Simulation summary

TASK gives CdMgZnSSe$_{2}$ (Cc) a reciprocal of the direction-averaged inverse hole effective mass of 0.504 m₀.
HSE06+D3(BJ) gives Cd4Br5Cl3 (Pm) (remark: doubtful) a reciprocal of the direction-averaged inverse hole effective mass of 1.546 m₀.